Relaxed structures from a DFT study of O on N's site at the perfect basal screw dislocation in GaN (P63mc)

They can include metastable forms and reference structures, such as a clean host or a free molecule. Learned potentials proposed many of the starting structures, and made any amorphous part.

The defect in the dipole's cell (Ga288N287O, net moment 0.5 μB), relaxed in r2SCAN:
576
Lattice="16.6421 -15.5336 1.5917 16.5744 15.5336 -1.592 0 0 12.7345" pbc="T T T"
N 23.268 7.446 -0.7
Ga 10.37 8.074 -0.618
N 12.211 7.447 -0.469
Ga 21.432 8.097 -0.526
N 21.436 10.048 -0.499
Ga 12.218 10.664 -0.474
N 21.415 4.91 -0.429
Ga 12.22 5.496 -0.416
N 17.739 7.462 -0.413
Ga 15.898 8.093 -0.399
N 15.903 10.042 -0.396
Ga 17.741 10.684 -0.396
Ga 21.352 2.985 -0.289
N 15.905 4.865 -0.319
Ga 17.737 5.515 -0.333
N 17.737 12.633 -0.318
Ga 15.9 13.267 -0.288
N 12.204 2.262 -0.187
N 17.722 2.277 -0.151
Ga 15.887 2.917 -0.154
N 15.924 -0.318 0.131
N 21.385 -0.317 0.148
Ga 17.746 0.331 0.104
Ga 12.238 0.317 0.177
N 3.861 2.277 0.213
Ga 29.743 2.912 0.2
N 17.767 -2.902 0.323
Ga 15.925 -2.269 0.296
N 12.245 -2.919 0.386
Ga 21.465 -2.274 0.425
N 10.429 -0.324 0.375
N 25.993 2.239 0.351
Ga 10.412 -2.268 0.529
N 10.403 -5.499 0.649
Ga 7.609 2.904 0.565
N 7.613 4.855 0.617
Ga 26.047 5.486 0.619
Ga 23.313 -4.847 0.679
N 23.313 -2.865 0.688
Ga 6.701 -4.845 0.932
Ga 24.202 8.089 0.871
N 27.021 -5.507 0.956
N 6.691 -2.891 0.962
Ga 24.217 2.881 0.988
N 24.213 4.834 0.954
Ga 9.444 5.487 0.97
N 9.433 7.442 0.961
Ga 27.032 -2.279 1.093
N 20.501 7.468 1.084
Ga 13.138 8.082 1.13
N 13.143 10.031 1.122
Ga 20.506 10.683 1.11
N 28.862 -2.92 1.223
Ga 4.856 -2.268 1.175
N 9.393 2.248 1.243
N 13.148 4.858 1.199
Ga 20.497 5.525 1.179
N 14.978 7.452 1.193
Ga 18.661 8.101 1.173
N 18.666 10.049 1.187
Ga 14.981 10.674 1.199
N 27.028 -0.329 1.281
Ga 6.645 0.353 1.318
N 18.665 4.875 1.263
Ga 14.981 5.502 1.261
N 14.981 12.624 1.289
Ga 18.661 13.27 1.282
N 4.839 -0.317 1.394
Ga 28.858 0.315 1.436
N 20.476 2.282 1.353
Ga 13.133 2.91 1.395
Ga 18.643 2.926 1.419
N 32.538 -0.318 1.468
Ga 1.151 0.33 1.488
N 14.968 2.269 1.453
N 15 -13.263 1.731
N 18.695 -0.313 1.717
Ga 14.996 0.322 1.705
Ga 20.513 0.351 1.73
Ga 18.68 -12.61 1.757
N 13.174 -0.324 1.783
N 28.81 2.259 1.783
Ga 4.795 2.928 1.844
N 18.697 -10.659 1.916
Ga 15.013 -10.031 1.923
N 15.007 -2.91 1.903
Ga 18.691 -2.266 1.906
Ga 26.984 2.902 1.94
N 13.177 -10.676 1.987
Ga 20.534 -10.02 2.003
N 15.007 -8.081 1.993
Ga 18.693 -7.439 2.011
N 18.698 -5.487 2
Ga 15.007 -4.86 1.992
N 20.532 -2.898 2.013
Ga 13.168 -2.273 1.951
Ga 9.444 0.319 1.957
N 6.59 2.244 2.029
N 20.534 -8.07 2.1
Ga 13.166 -7.449 2.059
N 13.17 -5.5 2.072
Ga 20.537 -4.857 2.078
N 9.462 -8.096 2.228
N 9.463 -2.906 2.162
N 26.99 4.843 2.172
Ga 6.663 5.488 2.2
Ga 24.238 -7.453 2.313
N 24.249 -5.49 2.291
Ga 9.472 -4.855 2.253
Ga 24.285 -2.358 2.313
O 24.471 -0.446 2.33
N 7.634 -5.492 2.501
Ga 26.1 -4.886 2.543
Ga 7.641 -2.254 2.543
N 23.27 7.441 2.483
N 26.104 -2.935 2.65
N 10.389 4.85 2.601
Ga 23.276 5.489 2.556
Ga 10.371 8.071 2.571
N 23.227 2.173 2.697
N 12.212 7.445 2.715
Ga 21.435 8.097 2.659
N 21.438 10.047 2.685
Ga 12.221 10.657 2.712
N 3.923 -2.9 2.766
Ga 29.788 -2.276 2.842
N 7.688 -0.311 2.757
Ga 10.376 2.905 2.833
N 21.439 4.863 2.757
Ga 12.221 5.495 2.768
N 17.739 7.458 2.771
Ga 15.899 8.091 2.785
N 15.904 10.04 2.788
Ga 17.742 10.682 2.789
Ga 26.169 0.305 2.938
Ga 21.424 2.912 2.904
N 15.905 4.864 2.865
Ga 17.739 5.51 2.85
N 17.739 12.632 2.866
Ga 15.901 13.266 2.897
N 29.789 -0.326 3.013
Ga 3.903 0.341 3.035
N 12.204 2.261 2.996
N 17.725 2.273 3.029
Ga 15.89 2.915 3.028
N 2.079 -0.314 3.054
Ga 31.616 0.322 3.079
N 17.758 -13.258 3.327
Ga 15.927 -12.618 3.336
N 15.93 -0.319 3.311
Ga 17.755 0.328 3.282
N 21.487 -0.332 3.355
Ga 12.238 0.316 3.359
N 3.861 2.277 3.396
Ga 29.746 2.911 3.384
N 15.937 -10.669 3.501
Ga 17.773 -10.025 3.513
N 17.769 -2.903 3.504
Ga 15.928 -2.27 3.479
Ga 23.28 0.34 3.531
N 26.021 2.223 3.54
N 21.463 -10.654 3.597
Ga 12.25 -10.036 3.601
N 17.77 -8.075 3.596
Ga 15.93 -7.444 3.585
N 15.933 -5.493 3.585
Ga 17.77 -4.855 3.583
N 12.245 -2.92 3.569
Ga 21.466 -2.285 3.608
N 10.429 -0.324 3.558
N 12.238 -8.087 3.658
Ga 21.463 -7.447 3.708
N 21.468 -5.492 3.688
Ga 12.242 -4.866 3.669
Ga 10.412 -2.268 3.712
Ga 7.609 2.903 3.749
Ga 10.398 -7.452 3.805
N 10.403 -5.501 3.831
N 7.612 4.854 3.802
Ga 26.054 5.489 3.803
N 23.303 -8.089 3.883
Ga 23.308 -4.874 3.87
N 23.297 -2.915 3.863
N 27.022 -5.511 4.149
Ga 6.702 -4.845 4.115
N 6.691 -2.892 4.145
N 24.221 4.837 4.135
N 9.433 7.438 4.147
Ga 24.203 8.087 4.054
Ga 24.231 2.894 4.169
Ga 9.444 5.484 4.155
Ga 27.044 -2.293 4.293
Ga 20.504 5.509 4.35
N 20.503 7.457 4.261
Ga 13.138 8.081 4.315
N 13.144 10.03 4.309
Ga 20.507 10.683 4.293
N 28.871 -2.929 4.41
Ga 4.856 -2.268 4.359
N 9.392 2.248 4.426
N 13.147 4.857 4.383
N 18.667 4.869 4.444
Ga 14.981 5.501 4.444
N 14.978 7.451 4.377
Ga 18.664 8.096 4.354
N 18.667 10.045 4.37
Ga 14.981 10.673 4.383
N 27.086 -0.351 4.494
Ga 6.645 0.352 4.502
N 20.477 2.265 4.532
N 14.983 12.622 4.474
Ga 18.662 13.27 4.466
N 4.838 -0.318 4.577
Ga 28.887 0.314 4.638
N 14.967 2.268 4.633
Ga 13.133 2.91 4.577
Ga 18.649 2.92 4.595
N 32.541 -0.318 4.653
Ga 1.153 0.33 4.672
N 15.003 -13.264 4.914
Ga 18.68 -12.611 4.941
N 18.694 -0.319 4.895
Ga 14.997 0.321 4.884
Ga 20.517 0.331 4.899
N 13.175 -0.324 4.965
N 28.823 2.26 4.971
Ga 4.795 2.927 5.029
N 18.697 -10.66 5.099
Ga 15.014 -10.031 5.106
N 15.008 -2.911 5.085
Ga 13.169 -2.273 5.134
Ga 18.691 -2.27 5.088
Ga 9.444 0.319 5.14
Ga 26.998 2.903 5.135
N 13.178 -10.676 5.169
Ga 20.534 -10.022 5.188
N 15.007 -8.081 5.176
Ga 13.167 -7.449 5.242
Ga 18.693 -7.44 5.195
N 18.696 -5.489 5.184
Ga 15.007 -4.86 5.175
N 20.53 -2.904 5.199
N 24.316 -0.324 5.231
N 6.59 2.244 5.213
N 20.533 -8.072 5.286
N 13.17 -5.5 5.255
Ga 20.536 -4.859 5.263
N 9.463 -2.906 5.345
N 9.464 -8.094 5.412
Ga 9.472 -4.856 5.436
N 26.996 4.846 5.355
Ga 6.663 5.488 5.385
Ga 24.239 -7.458 5.499
N 24.247 -5.502 5.477
Ga 24.259 -2.269 5.457
N 7.635 -5.493 5.684
Ga 26.086 -4.871 5.727
Ga 7.641 -2.254 5.726
Ga 23.272 5.491 5.739
N 23.27 7.442 5.665
N 26.077 -2.919 5.831
N 10.388 4.849 5.786
Ga 10.368 8.077 5.753
Ga 21.433 8.094 5.838
N 7.688 -0.312 5.94
N 23.197 2.236 5.887
N 21.429 4.875 5.941
N 12.209 7.447 5.899
N 21.437 10.045 5.867
Ga 12.215 10.663 5.895
N 3.924 -2.9 5.95
Ga 29.791 -2.278 6.03
Ga 10.376 2.905 6.016
N 15.905 4.864 6.047
Ga 12.219 5.496 5.951
Ga 17.739 5.51 6.029
N 17.74 7.458 5.952
Ga 15.9 8.091 5.968
N 15.904 10.04 5.973
Ga 17.742 10.682 5.971
N 17.739 12.631 6.05
Ga 26.069 0.313 6.063
Ga 21.401 2.928 6.087
Ga 15.902 13.266 6.082
N 2.08 -0.314 6.239
N 29.804 -0.329 6.209
Ga 3.904 0.342 6.219
N 12.203 2.261 6.178
N 17.722 2.273 6.207
Ga 15.889 2.915 6.209
Ga 31.624 0.322 6.268
N 17.759 -13.258 6.511
Ga 15.928 -12.618 6.521
N 15.926 -0.32 6.492
Ga 12.237 0.316 6.541
Ga 17.751 0.327 6.457
N 21.446 -0.322 6.55
Ga 23.247 0.357 6.625
N 3.861 2.277 6.581
Ga 29.751 2.913 6.572
N 15.937 -10.668 6.685
Ga 17.773 -10.025 6.697
N 17.767 -2.904 6.687
Ga 15.927 -2.27 6.661
N 10.428 -0.324 6.74
N 26.007 2.244 6.717
N 21.463 -10.655 6.782
Ga 12.254 -10.034 6.785
N 12.24 -8.085 6.841
N 17.77 -8.075 6.78
Ga 15.93 -7.443 6.768
N 15.932 -5.494 6.769
Ga 17.77 -4.856 6.766
N 12.245 -2.919 6.752
Ga 21.463 -2.277 6.791
Ga 21.465 -7.444 6.892
N 21.47 -5.49 6.871
Ga 12.243 -4.865 6.852
Ga 10.412 -2.268 6.895
Ga 7.61 2.904 6.933
Ga 10.4 -7.449 6.989
N 10.404 -5.499 7.014
Ga 23.309 -4.855 7.043
N 23.298 -2.898 7.028
N 7.613 4.854 6.986
Ga 26.055 5.496 6.986
N 23.302 -8.091 7.069
Ga 24.203 8.09 7.236
N 27.017 -5.505 7.329
Ga 6.702 -4.845 7.298
N 6.691 -2.892 7.329
Ga 24.224 2.917 7.339
N 24.22 4.859 7.32
Ga 9.443 5.487 7.338
N 9.431 7.442 7.329
N 20.5 7.465 7.444
Ga 4.856 -2.268 7.542
Ga 27.029 -2.274 7.464
Ga 20.495 5.52 7.531
Ga 13.136 8.084 7.498
Ga 18.661 8.099 7.537
N 13.141 10.033 7.491
Ga 20.506 10.684 7.476
N 28.859 -2.923 7.591
N 27.048 -0.329 7.636
N 9.393 2.248 7.611
N 13.146 4.858 7.566
N 18.66 4.875 7.628
Ga 14.979 5.503 7.626
N 14.977 7.453 7.559
N 18.666 10.048 7.554
Ga 14.979 10.675 7.566
Ga 18.662 13.27 7.649
Ga 6.645 0.353 7.686
N 20.459 2.278 7.719
N 14.978 12.624 7.657
N 4.839 -0.317 7.761
N 32.544 -0.319 7.842
Ga 28.86 0.316 7.808
N 14.965 2.269 7.815
Ga 13.131 2.911 7.76
Ga 18.633 2.927 7.777
Ga 1.155 0.331 7.858
N 15.008 -13.263 8.1
Ga 18.681 -12.61 8.125
N 13.171 -0.324 8.147
N 18.671 -0.318 8.079
Ga 14.991 0.321 8.064
Ga 20.481 0.346 8.07
N 28.815 2.262 8.152
Ga 4.795 2.929 8.212
N 18.697 -10.659 8.284
Ga 15.016 -10.03 8.291
N 15.007 -2.911 8.268
Ga 13.168 -2.273 8.317
Ga 18.687 -2.27 8.272
Ga 9.445 0.319 8.324
Ga 26.99 2.908 8.309
N 13.181 -10.674 8.354
Ga 20.534 -10.02 8.372
N 15.008 -8.081 8.361
Ga 13.167 -7.447 8.426
Ga 18.694 -7.439 8.379
N 13.17 -5.499 8.439
N 18.697 -5.488 8.367
Ga 15.007 -4.86 8.358
Ga 20.536 -4.856 8.445
N 20.529 -2.9 8.384
N 24.316 -0.323 8.375
N 6.59 2.244 8.397
N 20.534 -8.07 8.47
N 9.464 -2.905 8.529
N 26.995 4.851 8.538
N 9.466 -8.088 8.594
Ga 9.473 -4.854 8.619
Ga 24.253 -2.265 8.629
Ga 6.664 5.491 8.568
Ga 24.237 -7.449 8.682
N 24.244 -5.491 8.658
N 23.267 7.454 8.848
N 7.635 -5.491 8.867
Ga 26.084 -4.861 8.907
Ga 7.641 -2.254 8.91
Ga 23.267 5.506 8.92
Ga 10.368 8.08 8.934
N 26.073 -2.909 9.01
N 10.388 4.851 8.969
Ga 21.431 8.102 9.021
N 3.924 -2.899 9.133
N 7.688 -0.311 9.124
N 23.184 2.272 9.052
N 21.423 4.892 9.124
Ga 12.219 5.498 9.135
N 12.208 7.448 9.082
N 17.738 7.462 9.136
N 21.437 10.05 9.051
Ga 12.214 10.666 9.077
Ga 29.784 -2.274 9.209
Ga 26.06 0.318 9.231
Ga 10.377 2.906 9.2
N 15.901 4.866 9.231
Ga 17.733 5.515 9.212
Ga 15.897 8.093 9.151
N 15.902 10.042 9.155
Ga 17.74 10.684 9.154
N 17.737 12.633 9.233
Ga 21.381 2.951 9.265
Ga 15.899 13.267 9.263
N 2.081 -0.314 9.423
N 29.788 -0.325 9.383
Ga 3.904 0.342 9.403
Ga 31.613 0.323 9.448
N 12.204 2.262 9.363
N 17.712 2.276 9.392
Ga 15.88 2.918 9.392
Ga 17.728 0.33 9.637
N 17.76 -13.257 9.696
Ga 15.929 -12.617 9.707
N 15.912 -0.321 9.675
N 21.422 -0.312 9.726
Ga 12.238 0.317 9.726
Ga 23.194 0.402 9.672
Ga 15.924 -2.271 9.845
N 3.861 2.278 9.764
Ga 29.745 2.913 9.753
N 15.938 -10.668 9.87
Ga 17.774 -10.024 9.881
Ga 17.769 -4.857 9.949
N 12.246 -2.918 9.936
N 17.765 -2.905 9.871
N 10.429 -0.324 9.925
N 25.997 2.249 9.895
N 21.463 -10.653 9.965
Ga 12.254 -10.033 9.969
N 12.24 -8.084 10.025
N 17.771 -8.074 9.964
Ga 15.93 -7.443 9.953
N 15.932 -5.493 9.953
Ga 12.244 -4.864 10.036
Ga 21.462 -2.272 9.974
Ga 21.466 -7.44 10.075
N 21.471 -5.484 10.055
Ga 10.412 -2.268 10.08
Ga 7.61 2.904 10.116
Ga 10.4 -7.446 10.172
N 10.404 -5.496 10.198
Ga 23.31 -4.844 10.226
N 23.3 -2.881 10.219
N 7.613 4.855 10.169
Ga 26.056 5.501 10.168
N 23.303 -8.086 10.252
Ga 24.202 8.091 10.422
N 27.015 -5.501 10.51
Ga 6.702 -4.844 10.482
N 6.692 -2.891 10.512
Ga 24.225 2.94 10.502
N 24.219 4.874 10.498
Ga 9.443 5.488 10.52
N 9.431 7.443 10.511
Ga 27.026 -2.269 10.643
N 20.498 7.475 10.628
Ga 4.856 -2.268 10.726
N 13.147 4.858 10.75
Ga 20.488 5.535 10.713
N 14.977 7.454 10.744
Ga 13.137 8.085 10.681
Ga 18.658 8.104 10.722
N 13.142 10.034 10.672
N 18.664 10.051 10.737
Ga 14.979 10.675 10.749
Ga 20.506 10.684 10.661
N 28.856 -2.92 10.773
N 27.036 -0.324 10.818
N 9.393 2.248 10.794
N 18.656 4.881 10.81
Ga 14.98 5.504 10.812
N 14.978 12.625 10.839
Ga 18.661 13.27 10.832
N 4.839 -0.317 10.945
Ga 6.646 0.353 10.869
N 20.447 2.289 10.899
Ga 13.132 2.911 10.946
N 32.538 -0.317 11.022
Ga 1.151 0.33 11.04
Ga 28.851 0.317 10.986
N 14.967 2.27 11.003
Ga 18.62 2.935 10.96
Ga 20.431 0.357 11.233
N 15.003 -13.262 11.283
Ga 18.681 -12.61 11.309
N 13.173 -0.324 11.334
N 18.646 -0.321 11.256
Ga 14.994 0.322 11.254
N 28.808 2.262 11.335
Ga 4.796 2.928 11.396
N 13.178 -10.674 11.538
N 18.698 -10.658 11.468
Ga 15.014 -10.031 11.475
N 15.007 -8.081 11.545
Ga 15.007 -4.86 11.543
N 15.007 -2.91 11.454
Ga 13.168 -2.272 11.502
Ga 18.684 -2.273 11.455
Ga 9.445 0.319 11.508
Ga 26.98 2.904 11.491
Ga 20.535 -10.018 11.556
Ga 13.167 -7.448 11.61
Ga 18.694 -7.438 11.563
N 13.17 -5.499 11.623
N 18.698 -5.486 11.552
Ga 20.537 -4.854 11.628
N 20.531 -2.897 11.568
N 24.342 -0.322 11.627
N 6.59 2.245 11.58
N 20.535 -8.067 11.653
N 9.464 -2.905 11.713
N 26.989 4.847 11.722
N 9.466 -8.085 11.778
N 24.244 -5.484 11.842
Ga 9.472 -4.855 11.804
Ga 24.26 -2.257 11.829
Ga 6.664 5.49 11.75
Ga 24.237 -7.446 11.864
N 7.634 -5.49 12.052
Ga 26.087 -4.862 12.09
Ga 7.641 -2.254 12.094
Ga 23.27 5.495 12.11
N 26.078 -2.91 12.196
N 23.168 2.342 12.202
N 10.388 4.851 12.152
N 3.923 -2.899 12.317
N 7.689 -0.311 12.308
Ga 29.784 -2.274 12.39
Ga 26.058 0.321 12.429
Ga 10.376 2.906 12.384
N 2.079 -0.314 12.605
N 29.781 -0.325 12.564
Ga 3.903 0.342 12.586
Ga 31.61 0.322 12.63
Ga 23.041 0.494 12.619
N 17.758 -13.257 12.878
Ga 15.927 -12.618 12.889
N 15.937 -10.668 13.053
N 21.464 -10.653 13.148
Ga 17.773 -10.024 13.065
N 17.77 -8.074 13.147
Ga 15.929 -7.443 13.136
N 15.933 -5.493 13.137
Ga 17.77 -4.854 13.134
Ga 12.25 -10.035 13.153
N 12.238 -8.086 13.209
N 21.475 -5.48 13.238
Ga 12.243 -4.865 13.22
Ga 21.467 -7.439 13.259
N 23.303 -8.086 13.433
Ga 10.398 -7.449 13.358
